Ge(111), with one H on each top Ge atom, etch step (*Ge)3Ge(NH2) + H2O(g) → (*Ge)2Ge(NH2)(OH) + *GeH (H2O breaking the Ge-Ge back bond), 1.25 nm² cell
functional: transition-state theory on HSE06-D3(BJ)//r2SCAN+rVV10 with a ωB97M-V cluster correction
remark: r2SCAN+rVV10 missed its lab check on barriers
log10(r/s⁻¹) for barrier crossing per vacant site from the gas at 1 Torr and 25 °C: -30.6
log10(r/s⁻¹) for barrier crossing per vacant site from the gas at 1 Torr and 250 °C: -16.7
log10(r/s⁻¹) for barrier crossing per vacant site from the gas at 1 Torr and 600 °C: -9.2
log10 of the rate constant in s⁻¹ for reaction from the adsorbed state at 25 °C: -26.2
log10 of the rate constant in s⁻¹ for reaction from the adsorbed state at 250 °C: -10.6
log10 of the rate constant in s⁻¹ for reaction from the adsorbed state at 600 °C: -2.2

a single Re adatom on Si(111), with one Cl on each top Si atom
functional: r2SCAN+rVV10
remark: it has partly or wholly broken a bond of the surface
minimum adatom–Cl distance at the TS of the lowest-barrier hop: 2.25 angstrom
height above the topmost atom of the clean surface at the saddle point of the lowest-barrier hop: -0.94 angstrom
magnitude of the adatom's Hirshfeld magnetic moment (spin only) at the easiest hop's transition state: 1.96 Bohr magnetons

m-HfO2(001) on a-SiO2, Hf atom (bonded to 6 O at 2.06 to 2.23 Å; 1.9 Å from the defect's centre; 1.5 Å into the monoclinic HfO2 from the interface) at an O vacancy (charge +1; spin moment 1 μB; 0.7 Å into the monoclinic HfO2 from the interface) in a stack
functional: PBEsol ΔSCF on HSE06 geometries
remark: atoms' shifts narrowly missed their lab check; one small model of the interface; the frozen core made Hf's shifts 21% too large in test molecules
initial-state component of the Hf 4f CLS vs. the mean line in the interior of pristine m-HfO2: 0.58 eV
total minus initial-state Hf 4f binding-energy shift, both referenced to the average inside monoclinic HfO2 without the defect: -0.24 eV

near-interface C_O after H addition in a stack of amorphous Al2O3 on (001)-oriented bixbyite In2O3, in bixbyite In2O3, 6.2 Å from interface 1
functional: HSE06 hybrid DFT
remark: one site in one model
net spin polarization N↑ − N↓ in charge state -1: 0.00 Bohr magnetons

one sulfur atom introduced into the amorphous W2N structure, mean of the supercells, without zero-point correction
functional: r2SCAN meta-GGA
remark: not checked against measurements; the glass itself settled at a saddle, which makes this unsure; a cell of the glass isn't fully settled; the settled glass's own saddles weren't calculated, which makes the barrier unsure; an unconverged hop may be higher; leaves out a cell with no converged saddle; for H in metallic glasses such barriers are mostly above the measured ones; a learned potential made the glass
Ea,perm (per atom, vs. triplet S2 gas): 2.25 eV

bare WC(0001), ending in W, ordered monolayer of the amine C18H39N (R-NH2 → RNH2*, R = octadecyl), 5.47 molecules per nm², 2 per cell
functional: optB88-vdW on rev-vdW-DF2 geometries
remark: not checked against measurements
reaction energy per molecule relative to the uncoated surface and gas-phase molecules (negative = favorable): -3.10 eV

tetragonal AlTiN2 in No. 141, iodine interstitial, I replaces N and the displaced N goes off-lattice (lowest-energy site), neighbours 3 Al/3 Ti/11 N
functional: r2SCAN meta-GGA
remark: rough, from a coarse k-mesh
defect relaxation volume: 35.0 Å3

(0001) surface of AlN, three quarters of its topmost aluminum atoms capped by NH2 and the remainder by NH3, after exchanging 9.0 NH2 per square nanometer for bromine, reaction NH2(surface) + HBr(g) → Br(surface) + NH3(g), surface area of 1.00 nm² per cell
functional: r2SCAN+rVV10
remark: not checked against measurements; a rebuilt layer, which a real surface needn't reach; the polar slab has an unscreened field
average ΔE of reaction over the coverage range from 6.0 per nm² to the present coverage: 0.10 eV